Within ωB97M-V//ωB97X-D3(BJ), gas-phase elimination of atomic hydrogen from CH2FI⁺ yielding CHFI⁺ (remark: not checked against measurements) is found to have a dissociation energy at 0 K of 2.62 eV.
silicon adlayer on silicon-terminated NiSi2(111) (1.15 nm² cell) was studied in r2SCAN+rVV10//rev-vdW-DF2 (remark: not checked against measurements), where its mean formation energy per adsorbate (0.9 per nm², against SiH4(g) and H2(g)) equals 0.02 eV, its mean formation energy per adsorbate (2.6 per nm², against SiH4(g) and H2(g)) equals 0.08 eV, its mean formation energy per adsorbate (7.8 per nm², against SiH4(g) and H2(g)) equals 0.00 eV and its mean formation energy per adsorbate (15.6 per nm², against SiH4(g) and H2(g)) equals -0.02 eV.
Within r2SCAN on r2SCAN+rVV10 geometries, the reaction Al-O + H2O → Al-OH + H-O of one molecule with one Al-O bond in a-Al2SiO5 (at one 1.92 Å bond picked for a low transition state, with the attacked Al bonded to 5 O, and the leaving O to 3 Al at angles of 124° and 127° to the bond) (remark: barely checked against measurements; a learned potential made the glass; probably about 0.2 eV too low, to judge by coupled cluster on molecules; the search is unsure in glasses with a metal; a higher saddle may lie on the way) is found to have a transition-state energy (relative to the free gas and the empty glass) of -0.99 eV and an activation barrier (from the molecule's lowest state beside the bond) of 0.53 eV.
the electron-induced heterolytic cleavage ZnHI → ZnI⁺ + H⁻ in the gas phase was studied in PBE0-D3(BJ)//ωB97X-D3(BJ) (remark: not checked against measurements), where its thermochemical threshold energy at 0 K equals 10.86 eV.
Within r²SCAN, a C_O center in m-hafnia (on the O site with 3 Hf neighbours at a mean 2.08 Å, net spin 1 μB at charge +1 and 0 μB at charge 0, in a metastable form at charge 0) (remark: it has rearranged away from the named sites; one charge is never the lowest (negative U); such values missed their lab check) is found to have an emission width at 0 K (electron capture at charge +1) of 0.42 eV.
Within rev-vdW-DF2//r2SCAN+rVV10, the reaction Ru(tmm)(CO)3 → Ru(tmm)(CO)2* + CO (Ru(tmm)(CO)3 = tricarbonyl(trimethylenemethane)ruthenium) on OH-terminated a-WO3 (4.1 OH/nm²) as a model for tungsten native oxide (1.46 nm² cell) (remark: not checked against measurements; one patch of a glass that a learned potential made) is found to have a reaction energy (from the separated reactants to the adsorbed products) of 0.72 eV, a reaction energy (from the separated reactants to the separated products) of 0.80 eV and a desorption energy of the gaseous product of 0.08 eV.
the reaction MoCp2* → Mo(Cp)* + (Cp)* on Si-terminated tetragonal MoSi2(112) was studied in RPBE//rev-vdW-DF2 (remark: this method puts whole depositions too far uphill; the surface itself rearranges), where its reaction energy (each species adsorbed separately) equals -2.09 eV.
Si at the Σ13 (510) symmetric tilt grain boundary about [001] in bcc Mo (substituting on the most open Mo site, one solute atom per 0.76 nm²) was studied in r²SCAN (remark: this method missed its lab check), where its segregation energy from a substitutional site in bulk Mo (negative if bound) equals 0.45 eV.
Within GGA-PBEsol, the C49-ZrSi2(001)/O (2.4 nm⁻²)/C49-ZrSi2(001) structure (listed from the bottom up, close-packed rows parallel) (remark: the same calculation in r2SCAN missed its lab check; an idealized interface) is found to have a work of separation (at the weakest cut) of 2.59 J/m².
An O atom (bonded to 3 In; 3.75 Å from the defect) at interstitial H (charge -1; as H on metal; nearest metals In at 1.8 Å, In at 1.9 Å, In at 2.8 Å, In at 2.9 Å and In at 3.5 Å) in amorphous In2O3 was studied in r²SCAN (remark: not checked against measurements; a learned potential made the glass; usually not the lowest form at this charge; without the cell's charged background, about 0.2 eV higher per unit of positive charge; with the core hole its sign may differ), where its initial-state O 1s binding-energy shift (relative to its element's mean in the defect-free film) equals 0.14 eV and its initial-state O 1s binding-energy shift (relative to the same atom without the defect) equals 0.09 eV.
Within scalar-relativistic MP2, an isolated pair of neutral Na and Kr atoms (lowest electronic state found, relative to the separate atoms) (remark: not checked against measurements) is found to have an interaction energy (1.8 Å apart) of 4.914 eV, an interaction energy (2 Å apart) of 2.414 eV, an interaction energy (2.2 Å apart) of 1.217 eV, an interaction energy (2.4 Å apart) of 0.645 eV, an interaction energy (2.6 Å apart) of 0.367 eV and an interaction energy (2.8 Å apart) of 0.226 eV.
Within RPBE//rev-vdW-DF2, Al(CH3CH(CH2)CH3)(hfac) adsorbed on Al-terminated θ-CuAl2(001) (hfac: hexafluoroacetylacetonate) (remark: the same calculation in rev-vdW-DF2 missed its lab check) is found to have a formation energy (against Al(s), CH4(g), H2O(g), HF(g) and H2(g)) of 12.18 eV.